| Crystal | Space group | System | Functional | Result |
|---|---|---|---|---|
| BaMoS4 | I41/a | -3% uniaxial strain along [001], other dimensions held | r2SCAN | mean distance to the nearest neighbour 2.358 Å; shortest distance from Ba to its first shell of neighbours 3.228 Å; longest distance from Ba to its first shell of neighbours 3.238 Å |
| monoclinic TaVO5 | P2/m, monoclinic | - | r2SCAN | lattice constant a 3.824 Å; lattice constant b 3.683 Å; lattice constant c 12.60 Å; density 5.870 g/cm³; mean distance to the nearest neighbour 1.832 Å; β of the conventional cell 95.97 ° |
| ScCd | Pm-3m | on the lattice of ScPt | PBEsol | density of states within about 0.2 eV of the Fermi level 1.161 states/eV per atom; mean Fermi velocity 2.974 10⁵ m/s; shear modulus (Hill average) 50.01 GPa; Young's modulus (Hill average) 136.6 GPa; elastic constant C11 188.8 GPa; elastic constant C12 159.2 GPa |
| hexagonal Al3V3N8 | P-6, hexagonal | - | LDA | elastic constant C44 43.02 GPa; Poisson's ratio (Hill average) 0.385; longitudinal speed of sound in a polycrystal 8.315 km/s; transverse speed of sound in a polycrystal 3.590 km/s; elastic Debye temperature 525.0 K |